Computed values

We ran PBEsol on Al substituting for W at the (211) twin boundary in C11b WSi2 (one solute atom per 0.85 nm²) (remark: not checked against measurements) and found that its Rice-Wang embrittlement energy per solute atom, signed negative for embrittlers and positive for cohesion enhancers, solute at its lowest-energy site on either fracture surface is -2.01 eV.

We ran r2SCAN+rVV10 on the etch step (*Ge)(*Si)SiF2 + HF(g) → (*Ge)SiF3 + *SiH (HF breaking the Si-Si back bond; once the site has reacted with 1 HF) on (2×1) Si0.5Ge0.5(100) with one hydrogen atom chemisorbed on each atom of the surface dimers (at the Si that starts bonded to F at 1.60, F at 1.61, Si at 2.35 and Ge at 2.39 Å, whose 2.35 Å bond breaks, 1.22 nm² cell) (remark: one random arrangement of the alloy) and found that its interatomic distance between the newly bonded Si and F atoms in the product is 1.58 angstrom and its interatomic distance between the newly bonded Si and H atoms in the product is 1.49 angstrom.

We ran r2SCAN-D4//ωB97X-D3(BJ) on I-atom loss on electron ionization of gaseous SrI2 (products: SrI⁺ + I + 2 e⁻) (remark: not checked against measurements) and found that its minimum energy thermochemically required for the reaction at 0 K is 9.22 eV.

We ran RPBE//rev-vdW-DF2 on CH2CHCCH adsorbed on Mo(321) (remark: the same calculation in rev-vdW-DF2 missed its lab check) and found that its E_ads (negative if bound) is -3.68 eV and its formation energy relative to CH4(g) and H2(g) is 3.44 eV.

We ran PBEsol on diffusion of the pair of substitutional S and a vacancy on Al sites in bulk L12 Al3Sc (remark: not checked against measurements) and found that its migration barrier E_m is 1.35 eV.

We ran r2SCAN+rVV10 on a gain peak (mostly the antisymmetric Si-H stretch of SiH3 bonded to Ge) in the infrared difference spectrum (after less before, reacting groups only, field normal to the surface, 20 cm-1 line width) of the step SiH3Cl(g) → SiH3* + Cl* (at the two atoms of one dimer (bare Ge and bare Ge)) on Si(001)-(2×1) surface terminated with hydrogen except at the reaction site (2.4 nm² supercell) (remark: not checked against measurements; this method's intensities are noisy on Si and Ge, and weak ones by twofold or more; the product may have lower forms) and found that its increase in infrared intensity per cell (equivalent single line of the same height) is 12 km/mol.

We ran r2SCAN with HSE06 band edges on the Al interstitial in cubic boron arsenide (remark: a lower state may be missing) and found that its highest thermodynamically stable charge state is 3 e and its lower limit of the stable charge states is 0.00 e.

When the gas-phase reaction Li(dmp) → Li + dmp (dmp: 3-dimethylaminopropyl) is calculated with ωB97M-V//PBE0-D3(BJ) (remark: not checked against measurements), the enthalpy of bond dissociation at 298 K is 247.4 kJ/mol, the G(products) − G(reactants) at 298 K and 1 bar is 206 kJ/mol, the G(products) − G(reactants) at 500 K and 1 bar is 178 kJ/mol and the G(products) − G(reactants) at 700 K and 1 bar is 150 kJ/mol.

We ran transition-state theory on HSE06-D3(BJ)//r2SCAN+rVV10 on MoO2Cl2 adsorbed on a full inhibitor layer of chlorotrimethylsilane (bound by SiMe3Cl + H* → SiC3H9* + HCl; 2.7 per nm²), less one molecule per cell, on non-crystalline Al2O3 with 7.2 surface OH groups per square nanometer (1.11 nm² surface unit cell) (remark: not checked against measurements; one patch of a glass that a learned potential made; the slab has a lower form; with estimated vibrations) and found that its Arrhenius E_des for intact molecular desorption at 400 °C is 1.18 eV, its lg(k_des/s⁻¹), molecular desorption, T = 250 °C is 6.4, its lg(k_des/s⁻¹), molecular desorption, T = 400 °C is 9.0 and its lg(k_des/s⁻¹), molecular desorption, T = 550 °C is 10.6.

When the gas-phase dissociation RuMe2⁺ → RuMe⁺ + CH3 is calculated with ωB97M-V//ωB97X-D3(BJ) (remark: not checked against measurements; a ground state's spin is unsure), the fragmentation energy at 0 K is 2.42 eV.

When interstitial H in amorphous In-Zn oxide (In:Zn = 1:2) (mean over 6 sites with 2 In + 1 Zn around the hydroxyl's O, Fermi level at the conduction band minimum, against ½H2) is calculated with HSE06 (remark: a learned potential made the glass; not checked against measurements), the defect formation energy E^f[X^q] for q = +1 is -0.94 eV.

When the product complex for the gas-phase ligand-exchange reaction InF3 + SiH2Cl2 → InClF2 + SiH2ClF (spin multiplicity 1) is calculated with ωB97X-D3(BJ), the S − S(separated reactants) at 298 K and 1 bar is -151.5 J/(mol K), the In–Cl distance for the extra bond between the two reactants is 2.48 angstrom, the Mayer bond index of the additional In–Cl bond joining the two reactants is 0.50, the F–Si distance for the extra bond between the two reactants is 1.99 angstrom, the Mayer bond index of the additional F–Si bond joining the two reactants is 0.45 and the total Hirshfeld charge of the reactant 1 fragment is -0.06 e.

We ran r2SCAN+rVV10 on wurtzite ZnO with Sr on 25% of the cation sites (stress-free, one quasi-random Zn36Sr12O48 cell) (remark: not checked against measurements) and found that its electromechanical coupling factor kt² is 11.7 %.

When the reaction cyclo[CCHCHCHCH]* → cyclo[CCCHCHCH]* + H* on Al/Ir-terminated IrAl(110) is calculated with RPBE//rev-vdW-DF2 (remark: not checked against measurements), the reaction energy at infinite separation of the adsorbed species is -0.32 eV.

We ran ωB97M-V//ωB97X-D3(BJ) on the gas-phase dissociation GaMe2(OEt)⁺ → GaMe(OEt) + CH3⁺ (remark: not checked against measurements) and found that its fragmentation energy at 0 K is 4.28 eV.

We ran r2SCAN on the 17 O atoms (those within 4 Å of the defect) at an O vacancy holding one H (charge -1; as H on metal; the missing O was bonded to 2 Ga and 2 Zn; nearest metals Ga at 1.1 Å, Ga at 1.7 Å, Zn at 2.5 Å, Ga at 3.2 Å and Zn at 3.4 Å) in amorphous Ga-Zn-O with Ga:Zn = 2:1 (remark: not checked against measurements; a learned potential made the glass; metals trap two of the electrons, and in HSE06 such forms are almost never as stable as charge +1; includes a lasting rearrangement of the glass; without the cell's charged background, about 0.2 eV higher per unit of positive charge) and found that its average O 1s XPS binding-energy shift (initial-state approximation, referenced to the same atoms without the defect) is -0.06 eV.